First-principles data

1. gaseous TeCl(NH2), name: amidochlorotellurium: binary-encounter-Bethe (BEB) theory on G0W0 levels//ωB97X-D3(BJ) (remark: not checked against measurements) total electron-impact ionization cross section at 10 eV 0.454 Å², total electron-impact ionization cross section at 12 eV 1.20 Å², total electron-impact ionization cross section at 15 eV 3.04 Å², total electron-impact ionization cross section at 20 eV 5.77 Å², total electron-impact ionization cross section at 30 eV 9.22 Å², total electron-impact ionization cross section at 50 eV 11.5 Å²
2. gaseous Y(SiH3)Cl2, name: dichloro(silyl)yttrium: binary-encounter-Bethe (BEB) theory on G0W0 levels//ωB97X-D3(BJ) (remark: not checked against measurements) total electron-impact ionization cross section at 10 eV 0.244 Å², total electron-impact ionization cross section at 12 eV 0.764 Å², total electron-impact ionization cross section at 15 eV 3.70 Å², total electron-impact ionization cross section at 20 eV 8.00 Å², total electron-impact ionization cross section at 30 eV 13.0 Å², total electron-impact ionization cross section at 50 eV 16.3 Å²
3. gaseous SiCl(NMe2)3, name: chlorotris(dimethylamino)silane: binary-encounter-Bethe (BEB) theory on G0W0 levels//ωB97X-D3(BJ) (remark: not checked against measurements) total electron-impact ionization cross section at 10 eV 0.580 Å², total electron-impact ionization cross section at 12 eV 1.66 Å², total electron-impact ionization cross section at 15 eV 4.67 Å², total electron-impact ionization cross section at 20 eV 11.8 Å², total electron-impact ionization cross section at 30 eV 22.2 Å², total electron-impact ionization cross section at 50 eV 30.6 Å²
4. gaseous SiMe(NH2), name: amido(methyl)silicon: binary-encounter-Bethe (BEB) theory on G0W0 levels//ωB97X-D3(BJ) (remark: not checked against measurements) total electron-impact ionization cross section at 10 eV 0.418 Å², total electron-impact ionization cross section at 12 eV 1.06 Å², total electron-impact ionization cross section at 15 eV 2.31 Å², total electron-impact ionization cross section at 20 eV 4.57 Å², total electron-impact ionization cross section at 30 eV 7.55 Å², total electron-impact ionization cross section at 50 eV 9.66 Å²
5. gaseous MoCl4(NH2), name: amidotetrachloromolybdenum: binary-encounter-Bethe (BEB) theory on Hartree-Fock orbitals with an ωB97M-V threshold (remark: not checked against measurements; its ionization threshold is unsure) total electron-impact ionization cross section at 10 eV 0.0433 Å², total electron-impact ionization cross section at 12 eV 0.210 Å², total electron-impact ionization cross section at 15 eV 1.90 Å²
6. gaseous Rh(SiH3)(CO)3, name: tricarbonyl(silyl)rhodium: binary-encounter-Bethe (BEB) theory on Hartree-Fock orbitals with an ωB97M-V threshold (remark: not checked against measurements) total electron-impact ionization cross section at 10 eV 0.249 Å²
7. gaseous SnH(OMe), name: hydrido(methoxo)tin: binary-encounter-Bethe (BEB) theory on G0W0 levels//ωB97X-D3(BJ) (remark: not checked against measurements) total electron-impact ionization cross section at 10 eV 0.219 Å², total electron-impact ionization cross section at 12 eV 1.00 Å², total electron-impact ionization cross section at 15 eV 2.26 Å², total electron-impact ionization cross section at 20 eV 4.56 Å², total electron-impact ionization cross section at 30 eV 7.47 Å², total electron-impact ionization cross section at 50 eV 9.52 Å²
8. gaseous ReOF2, name: difluorooxorhenium: binary-encounter-Bethe (BEB) theory on G0W0 levels//ωB97X-D3(BJ) (remark: not checked against measurements) total electron-impact ionization cross section at 10 eV 0.0649 Å², total electron-impact ionization cross section at 12 eV 0.413 Å², total electron-impact ionization cross section at 15 eV 0.926 Å², total electron-impact ionization cross section at 20 eV 2.46 Å², total electron-impact ionization cross section at 30 eV 5.04 Å², total electron-impact ionization cross section at 50 eV 7.49 Å²
9. gaseous PhSH, name: benzenethiol: binary-encounter-Bethe (BEB) theory on G0W0 levels//ωB97X-D3(BJ) (remark: not checked against measurements) total electron-impact ionization cross section at 10 eV 0.454 Å², total electron-impact ionization cross section at 12 eV 1.37 Å², total electron-impact ionization cross section at 15 eV 3.47 Å², total electron-impact ionization cross section at 20 eV 7.43 Å², total electron-impact ionization cross section at 30 eV 13.1 Å², total electron-impact ionization cross section at 50 eV 17.4 Å²
10. gaseous VH3, name: vanadium trihydride: binary-encounter-Bethe (BEB) theory on Hartree-Fock orbitals with an ωB97M-V threshold (remark: not checked against measurements; its ionization threshold is unsure) total electron-impact ionization cross section at 10 eV 0.0223 Å², total electron-impact ionization cross section at 12 eV 0.231 Å², total electron-impact ionization cross section at 15 eV 1.24 Å²
11. gaseous In(iPr)3, name: triisopropylindium: binary-encounter-Bethe (BEB) theory on G0W0 levels//ωB97X-D3(BJ) (remark: not checked against measurements) total electron-impact ionization cross section at 10 eV 0.786 Å², total electron-impact ionization cross section at 12 eV 1.70 Å², total electron-impact ionization cross section at 15 eV 5.15 Å², total electron-impact ionization cross section at 20 eV 12.5 Å², total electron-impact ionization cross section at 30 eV 22.9 Å², total electron-impact ionization cross section at 50 eV 31.1 Å²
12. gaseous WCl3(OH), name: trichloro(hydroxo)tungsten: binary-encounter-Bethe (BEB) theory on G0W0 levels//ωB97X-D3(BJ) (remark: not checked against measurements) total electron-impact ionization cross section at 10 eV 0.301 Å², total electron-impact ionization cross section at 12 eV 0.655 Å², total electron-impact ionization cross section at 15 eV 2.73 Å², total electron-impact ionization cross section at 20 eV 6.93 Å², total electron-impact ionization cross section at 30 eV 12.4 Å², total electron-impact ionization cross section at 50 eV 16.6 Å²